Within r2SCAN with semicore states, an In atom (bonded to 5 O at 2.03 to 2.48 Å) in amorphous InGaZnO4 (cooled at 270 K/ps) (defect-free, quenched sample 8) (remark: such values missed their lab check, which had only other elements; a learned potential made the glass) is found to have a quadrupole coupling C_Q of ¹¹⁵In of -238 MHz.